Calculated properties

formula; system; theory; mean Bader net atomic charge on zirconium [e]
ZrO2 (polar orthorhombic Pca2₁) doped with La on 6.25% of the cation sublattice and charge-balanced by vacancies on 1.56% of O sites; (001) growth plane, -3% biaxial strain, disorder represented by a single quasi-random Zr30La2O63 supercell; r2SCAN+rVV10; 2.67